Simulation summary

- GaN, +2% axial strain in the [0001] direction: DFT-PBEsol cell parameter a 3.170 angstrom, unit cell dimension c 5.287 angstrom, theoretical density 6.043 g/cm³, mean nearest-neighbour distance 1.949 angstrom, distance from gallium to the closest atom in its first coordination shell 1.949 angstrom, longest center-to-vertex distance in the Ga coordination polyhedron 1.973 angstrom; vs experiment: GaN (wurtzite, P63mc): a = 3.189, c = 5.186 Å (single crystal, 5e+19 carriers per cm³, 298 K, high-pressure grown platelets); unstrained GaN (P63mc): density = 6.15 g/cm³ (298 K)
- monoclinic ZrWMo2N4 in P2/m, no. 10, under biaxial strain of +2% in the (010) plane: DFT-PBEsol cell parameter a 5.075 angstrom, unit-cell parameter b 2.853 angstrom, unit cell dimension c 5.858 angstrom, theoretical density 10.24 g/cm³, mean nearest-neighbour distance 2.189 angstrom, distance from nitrogen to the closest atom in its first coordination shell 2.156 angstrom